{"formula": "elementary step cyclo[CCH(O)CHCHCH]* + O* -> cyclo[C(O)CCHCHCH]* + OH* on the Cu(111) surface", "xc": "r2SCAN+rVV10//rev-vdW-DF2", "remark": "the same calculation in rev-vdW-DF2 missed its lab check", "ETS − EIS, with the reactants adsorbed separately as the initial state [eV]": 0.70}
{"formula": "nickel silicide (NiSi)", "sg": "Pnma", "case": "pair of oxygen atoms substituting for nickel in off-center positions, MnP type structure, 96-site supercell, 2.24 Å apart, on lattice sites 3.85 Å apart, sharing 2 host neighbours, each O beside 3 Si", "xc": "DFT (r2SCAN)", "remark": "not checked against measurements; may include binding to the vacancy beside O", "binding energy (positive for attraction) [eV]": 0.510}
{"formula": "bixbyite-structure Y2O3(111) fluorinated to 3.1 F per nm²", "case": "reaction Y* + CO(g) → Y(CO)* at a top Y atom (originally bonded to 3 O and 3 F), periodic surface cell, 1.94 nm² in area", "xc": "RPBE//r2SCAN+rVV10", "remark": "not checked against measurements; a state may be metastable", "reaction energy of the ligand's uptake [eV]": 0.13}
{"formula": "unsupported 6-cation-layer Hf0.5Zr0.5O2 (-111) slab cleaved from the monoclinic P21/c phase", "case": "Hf and Zr in alternate planes, with 2 H2O taken up on each face, doped with 1 La for Hf and 1 interstitial H per 44 Å² cell, dopants in the outermost cation layer at the face with the higher vacuum level before doping", "xc": "r2SCAN+rVV10", "remark": "not checked against measurements", "E_sol vs. La2O3 (hexagonal, consumed), H2O (consumed) and HfO2 (monoclinic, released) [eV per La]": -0.695}
{"formula": "interstitial oxygen in amorphous indium gallium zinc oxide (In:Ga:Zn = 5:1:6)", "case": "at a site where it rests at charge 0 as a peroxide ion, with O bonded to In at 2.17 Å, Zn at 2.21 Å, In at 2.55 Å, and O bonded to In at 2.13 Å, In at 2.38 Å, In at 2.41 Å", "xc": "DFT (r2SCAN)", "remark": "a learned potential made the glass; not checked against measurements, and a related check on crystals missed; a single hole may be bound too weakly; one site in one model; a lower form of another sort isn't counted", "(−/2−) thermodynamic transition level below the conduction band edge [eV]": 0.95, "(−/2−) thermodynamic transition level above the valence band edge [eV]": 0.02}
{"formula": "amorphous In-Ga-Zn oxide (In:Ga:Zn = 1:3:2)", "case": "O atom (neighbours Ga at 1.80 Å (which has 4 O), Ga at 1.86 Å (4 O), Zn at 2.05 Å (5 O); 3.01 Å from the defect) at an O vacancy (charge 0; the missing O was bonded to 1 In and 2 Ga; nearest metals Ga at 1.8 Å, In at 1.8 Å, Ga at 2.8 Å, Ga at 3.3 Å and Zn at 3.3 Å)", "xc": "LAK with a full core hole on r2SCAN geometries", "remark": "such values missed their lab check; a learned potential made the glass", "O K-edge NEXAFS onset shift referenced to the same atom without the defect [eV]": -0.57, "defect-induced shift of the same atom's O K-edge absorption centroid [eV]": 0.48}
{"formula": "a single Co adatom on Rh(111) under 1.5% of biaxial tension", "xc": "DFT (PBEsol)", "remark": "the same calculation in r2SCAN+rVV10 missed its lab check on metal adatoms", "adatom adsorption energy, E_ads = E(slab+atom) − E(slab) − E(atom) [eV]": -4.494}
{"formula": "the reaction Si3H8* → SiH3SiHSiH3* + H* on Si-terminated C54-TiSi2(111) precovered with 15.4 F per nm²", "case": "1.36 nm² cell", "xc": "optB88-vdW//rev-vdW-DF2", "remark": "the same calculation in rev-vdW-DF2 missed its lab check on clean surfaces' barriers; the layer has a lower arrangement that the search missed; the surface itself rearranges; counts from the reactant's rearranged layer; the top may be too high, as its layer is in a higher form than the reactant's; may include a further rebuilding of the surface", "transition-state energy relative to the gas-phase reactant [eV]": 1.82}